Simulation summary

WTa4C5 (#87), +4.5% [001] uniaxial strain, lateral dimensions fixed / PBE / mean distance to the closest neighbouring atom: 2.214 Å / shortest Ta–neighbor distance in the first coordination shell: 2.210 Å / longest Ta bond length in the first coordination shell: 2.327 Å
AlGaIn2O6 (#187), (0001) in-plane biaxial strain of +2%, no out-of-plane cell relaxation / PBE+D3 / computed band gap: 1.35 eV